First-principles data

Crystal & Case & Method & Remark & Result \\
\hline
CCHCHCHC(a) → CHCHCHC(a) + C(a) on Ru(0001) precovered with 9.8 × 10¹⁴ O atoms/cm² & periodic surface cell of 1.02 square nanometres & optB88-vdW//rev-vdW-DF2 & the same calculation in rev-vdW-DF2 missed its lab check on clean surfaces' barriers; the barrier may be too low, as DFT didn't follow the whole path & Ea from the adsorbed reactant 2.77 eV; transition-state energy relative to the separately adsorbed products 1.06 eV; TS energy shift, covered minus clean surface, gas-referenced 2.70 eV \\
formation of Mo* and C6H6* from Mo(C6H6)* on Mo(110) precovered with 10.7 × 10¹⁴ O atoms/cm² & periodic surface cell of 1.12 square nanometres & RPBE//rev-vdW-DF2 & the layer has a lower arrangement that the search missed; only an estimate, as no saddle converged & Ea from the adsorbed reactant 2.08 eV \\